We ran HSE06 + spin-orbit coupling on holes in IrAs3 in Im-3 and found that its thermoelectric power (TEP) at 600 K with doping of 1e+18 per cubic centimetre is 296 uV/K, its thermoelectric power (TEP) at 600 K with doping of 1e+19 per cubic centimetre is 129 uV/K and its thermoelectric power (TEP) at 600 K with doping of 1e+20 per cubic centimetre is 46 uV/K.
When electrons in NbO2I in Pnma is calculated with r²SCAN + spin-orbit coupling (remark: The undoped crystal's own electrons and holes change the coefficient by 10 μV/K or more up to 10¹⁸ per cm³ at 900 K, and the second set's often at heavier doping and lower temperature too. Those values hang on the gap, and on giving electrons and holes the same relaxation time. r2SCAN usually makes a gap too narrow. HSE06 gives these bands a gap of 1.67 eV), the thermoelectric power (TEP) at 600 K with doping of 1e+18 per cubic centimetre is -633 uV/K, the thermoelectric power (TEP) at 600 K with doping of 1e+19 per cubic centimetre is -436 uV/K, the thermoelectric power (TEP) at 600 K with doping of 1e+20 per cubic centimetre is -252 uV/K and the thermoelectric power (TEP) at 600 K with doping of 1e+21 per cubic centimetre is -131 uV/K.
We ran r²SCAN + spin-orbit coupling on electrons in hexagonal PrAgSn in P6₃mc, #186 (remark: The undoped crystal's own electrons and holes change the coefficient by 10 μV/K or more up to 10²¹ per cm³ at 300 K, up to 10²¹ at 600 K and up to 10²¹ at 900 K, and the second set's often at heavier doping and lower temperature too. Those values hang on the overlap, and on giving electrons and holes the same relaxation time. r2SCAN can close a real gap. In the DFT code and without spin-orbit coupling, HSE06 gives these bands no gap) and found that its thermoelectric power (TEP) at 600 K with doping of 1e+18 per cubic centimetre is -30 uV/K, its thermoelectric power (TEP) at 600 K with doping of 1e+19 per cubic centimetre is -31 uV/K, its thermoelectric power (TEP) at 600 K with doping of 1e+20 per cubic centimetre is -34 uV/K and its thermoelectric power (TEP) at 600 K with doping of 1e+21 per cubic centimetre is -42 uV/K.
We ran r²SCAN + spin-orbit coupling on electrons in trigonal Sr₃Al₂MoO₉ in P-3m1, #164 and found that its thermoelectric power (TEP) at 600 K with doping of 1e+18 per cubic centimetre is -787 uV/K, its thermoelectric power (TEP) at 600 K with doping of 1e+19 per cubic centimetre is -588 uV/K, its thermoelectric power (TEP) at 600 K with doping of 1e+20 per cubic centimetre is -391 uV/K and its thermoelectric power (TEP) at 600 K with doping of 1e+21 per cubic centimetre is -199 uV/K.
When electrons in tetragonal B₂CS in I-42d, #122 is calculated with r²SCAN + spin-orbit coupling, the thermoelectric power (TEP) at 600 K with doping of 1e+18 per cubic centimetre is -568 uV/K, the thermoelectric power (TEP) at 600 K with doping of 1e+19 per cubic centimetre is -371 uV/K, the thermoelectric power (TEP) at 600 K with doping of 1e+20 per cubic centimetre is -186 uV/K and the thermoelectric power (TEP) at 600 K with doping of 1e+21 per cubic centimetre is -54 uV/K.
When holes in monoclinic Ba₂Bi₂O₂S₃ in C2/m, #12 is calculated with HSE06 + spin-orbit coupling, the thermoelectric power (TEP) at 600 K with doping of 1e+18 per cubic centimetre is 607 uV/K, the thermoelectric power (TEP) at 600 K with doping of 1e+19 per cubic centimetre is 410 uV/K, the thermoelectric power (TEP) at 600 K with doping of 1e+20 per cubic centimetre is 228 uV/K and the thermoelectric power (TEP) at 600 K with doping of 1e+21 per cubic centimetre is 86 uV/K.
We ran HSE06 + spin-orbit coupling on electrons in monoclinic C₆H₆CaCl₂N₂O in Pc, #7 and found that its thermoelectric power (TEP) at 600 K with doping of 1e+18 per cubic centimetre is -686 uV/K, its thermoelectric power (TEP) at 600 K with doping of 1e+19 per cubic centimetre is -488 uV/K, its thermoelectric power (TEP) at 600 K with doping of 1e+20 per cubic centimetre is -290 uV/K and its thermoelectric power (TEP) at 600 K with doping of 1e+21 per cubic centimetre is -99 uV/K.
When electrons in CsYbBr3 in Pm-3m is calculated with r²SCAN + spin-orbit coupling (remark: The undoped crystal's own electrons and holes change the coefficient by 10 μV/K or more up to 10¹⁹ per cm³ at 600 K and up to 10¹⁹ at 900 K, and the second set's often at heavier doping and lower temperature too. Those values hang on the gap, and on giving electrons and holes the same relaxation time. r2SCAN usually makes a gap too narrow. HSE06 gives these bands a gap of 2.36 eV), the thermoelectric power (TEP) at 600 K with doping of 1e+18 per cubic centimetre is -301 uV/K, the thermoelectric power (TEP) at 600 K with doping of 1e+19 per cubic centimetre is -245 uV/K, the thermoelectric power (TEP) at 600 K with doping of 1e+20 per cubic centimetre is -128 uV/K and the thermoelectric power (TEP) at 600 K with doping of 1e+21 per cubic centimetre is -86 uV/K.